[ωB97M-V//ωB97X-D3(BJ)] gas-phase dissociation ZnF(acac)⁻ → Zn(acac)⁻ + F, acac: acetylacetonato (remark: not checked against measurements): E_diss at 0 K = 4.45 eV
[ωB97M-V//ωB97X-D3(BJ)] the gas-phase dissociation HfCl3(NiPr2)⁺ → HfCl3 + NiPr2⁺ (rearranged) (remark: not checked against measurements): E_diss at 0 K = 1.19 eV
[ωB97M-V//ωB97X-D3(BJ)] gas-phase H⁻ elimination from CH3Cl⁻ (a complex of weakly interacting fragments) to form CH2Cl (remark: not checked against measurements): E_diss at 0 K = 3.59 eV
[ωB97M-V//ωB97X-D3(BJ)] dissociation of OsOF2⁻ into OsOF and F⁻ in the gas phase (remark: not checked against measurements): E_diss at 0 K = 3.69 eV
[ωB97M-V//ωB97X-D3(BJ)] gas-phase dissociation AlCl(OMe)⁻ → AlCl⁻ + OCH3 (remark: not checked against measurements): E_diss at 0 K = 4.62 eV
[ωB97M-V//ωB97X-D3(BJ)] gas-phase dissociation SnCl3(acac)⁺ → SnCl2(acac)⁺ + Cl, acac: acetylacetonato (remark: not checked against measurements): E_diss at 0 K = 1.17 eV
[ωB97M-V//ωB97X-D3(BJ)] gas-phase dissociation ZnEt(OH)⁺ → Zn(OH) + C2H5⁺ (remark: not checked against measurements): E_diss at 0 K = 1.64 eV
[ωB97M-V//ωB97X-D3(BJ)] gas-phase decomposition of the CoO(OH)⁻ anion to OH⁻ and neutral CoO (remark: not checked against measurements): E_diss at 0 K = 4.58 eV